Computed values

1. (11-20)-oriented Al4GaAg2 surface in R-3m, #166, 6.0 Å thick film: GGA-PBEsol surface energy 0.96 J/m2
2. HfCaN2 in R-3m, #166: GGA-PBEsol formation energy -1.70 eV/atom
3. Ba3Pd3Cu, (001) film, about 15 Å thick (on the ordered crystal's own axes), with Zn for the outermost Pd: optB88-vdW work function 1.51 eV
4. (110)-oriented Zn2NbMg surface in P4/mmm, #123, 6.2 Å thick film: DFT-LDA work function 4.12 eV